HI* + * → H* + I* on Si-terminated NbSi2(10-12), with * a surface site; rev-vdW-DF2 (remark: the surface itself rearranges); length of the breaking I-H bond in the transition state: 1.71 Å; ν‡ (magnitude of the imaginary frequency, fixed slab): 417 cm⁻¹; transition-state net Bader charge of the adsorbate: -0.03 e; zero-point energy correction to the forward activation energy: -0.05 eV
surface reaction HI* + O* → OH* + I* on the Rh(111) surface; rev-vdW-DF2; length of the breaking I-H bond in the transition state: 1.71 Å; forming H-O bond distance at the TS: 1.87 Å; ν‡ (magnitude of the imaginary frequency, fixed slab): 205 cm⁻¹; transition-state net Bader charge of the adsorbate: -0.53 e; zero-point energy correction to the forward activation energy: -0.03 eV
HI* → H* + I* on O-precovered Mo(110) (10.7 O/nm²), surface cell area 1.12 nm²; rev-vdW-DF2 (remark: the layer has a lower arrangement that the search missed; the saddle is mainly another motion than the bond's breaking); length of the breaking I-H bond in the transition state: 1.70 Å; ν‡ (magnitude of the imaginary frequency, fixed slab): 464 cm⁻¹; transition-state net Bader charge of the adsorbate: 0.10 e; zero-point energy correction to the forward activation energy: -0.05 eV
HI* dissociation to H* and I* on the Co/Si-terminated CoSi(100) surface; rev-vdW-DF2 (remark: the saddle is mainly another motion than the bond's breaking); length of the breaking I-H bond in the transition state: 1.72 Å; ν‡ (magnitude of the imaginary frequency, fixed slab): 17 cm⁻¹; transition-state net Bader charge of the adsorbate: 0.02 e; zero-point energy correction to the forward activation energy: -0.03 eV
the reaction hfac* + HI* → Hhfac* + I* on Ir(111), Hhfac: hexafluoroacetylacetone (enol), hfac: hexafluoroacetylacetonate; rev-vdW-DF2; length of the breaking I-H bond in the transition state: 1.70 Å; forming O-H bond distance at the TS: 2.01 Å; ν‡ (magnitude of the imaginary frequency, fixed slab): 40 cm⁻¹; transition-state net Bader charge of the adsorbate: -0.65 e; zero-point energy correction to the forward activation energy: 0.00 eV
HI* + O* → OH* + I* on an Si-terminated Mo3Si(110) slab; rev-vdW-DF2; length of the breaking I-H bond in the transition state: 1.72 Å; forming H-O bond distance at the TS: 1.69 Å; ν‡ (magnitude of the imaginary frequency, fixed slab): 260 cm⁻¹; transition-state net Bader charge of the adsorbate: -1.28 e; zero-point energy correction to the forward activation energy: -0.02 eV
HI* + O* → OH* + I* on RhAl (110), mixed Al–Rh terminated surface; rev-vdW-DF2; length of the breaking I-H bond in the transition state: 1.65 Å; forming H-O bond distance at the TS: 3.36 Å; ν‡ (magnitude of the imaginary frequency, fixed slab): 101 cm⁻¹; transition-state net Bader charge of the adsorbate: -1.37 e; zero-point energy correction to the forward activation energy: -0.01 eV